LDA run on uncharged 180° DW, SnS-type monolayer SnGeS2, top Ge+S, bottom Sn+S, supercell of 10 cells with a pair of walls, initialized on a top-metal row (remark: not checked against measurements; the wall may be at a saddle, and functionals differ widely) finished: domain wall formation energy (< 0 when stripe domains are lower in energy) = 43.40 meV/Å, domain-wall width from the steepest row-to-row gradient = 6.7 Å, peak polar displacement between the walls normalised to that of the uniformly polarised layer = 1
LDA run on uncharged 180° domain wall in an SnS-type monolayer of Ge2STe (Ge and S above, Ge and Te below), started between two rows, two walls per 10 cells (remark: not checked against measurements; the wall may be at a saddle, and functionals differ widely) finished: domain wall formation energy (< 0 when stripe domains are lower in energy) = 56.78 meV/Å, domain-wall width from the steepest row-to-row gradient = 4.4 Å, peak polar displacement between the walls normalised to that of the uniformly polarised layer = 0.99
r2SCAN+rVV10 run on uncharged 180° domain wall in an SnS-type monolayer of Sn2SSe (Sn and S above, Sn and Se below), started between two rows, two walls per 10 cells (remark: not checked against measurements; the wall may be at a saddle, and functionals differ widely) finished: domain wall formation energy (< 0 when stripe domains are lower in energy) = 55.93 meV/Å, domain-wall width from the steepest row-to-row gradient = 5.1 Å, peak polar displacement between the walls normalised to that of the uniformly polarised layer = 1
LDA run on 1L GeS (SnS-type) with a neutral 180° domain wall, at -2% strain along the armchair axis with the other axis held, started between two rows, two walls per 10 cells (remark: not checked against measurements; the wall may be at a saddle, and functionals differ widely) finished: domain wall formation energy (< 0 when stripe domains are lower in energy) = 40.53 meV/Å, domain-wall width from the steepest row-to-row gradient = 8.3 Å, peak polar displacement between the walls normalised to that of the uniformly polarised layer = 0.94
PBEsol run on uncharged 180° domain wall in an NbOI2-type monolayer of NbOFCl (F above, Cl below), started between two pairs of chains, two walls per 2 cells (remark: not checked against measurements; the wall may be at a saddle, and functionals differ widely) finished: domain wall formation energy (< 0 when stripe domains are lower in energy) = -0.27 meV/Å, peak polar displacement between the walls normalised to that of the uniformly polarised layer = 1.03
r2SCAN+rVV10 run on 1L GeSe (SnS-type) with a neutral 180° domain wall, at +2% strain along the armchair axis with the other axis held, started between two rows, two walls per 10 cells (remark: not checked against measurements; the wall may be at a saddle, and functionals differ widely) finished: domain wall formation energy (< 0 when stripe domains are lower in energy) = 162.69 meV/Å, domain-wall width from the steepest row-to-row gradient = 4.0 Å, peak polar displacement between the walls normalised to that of the uniformly polarised layer = 1.03
LDA run on 1L SiS (SnS-type) with a neutral 180° domain wall, started between two rows, two walls per 10 cells (remark: not checked against measurements; the wall may be at a saddle, and functionals differ widely) finished: domain wall formation energy (< 0 when stripe domains are lower in energy) = 212.11 meV/Å, domain-wall width from the steepest row-to-row gradient = 3.8 Å, peak polar displacement between the walls normalised to that of the uniformly polarised layer = 1.02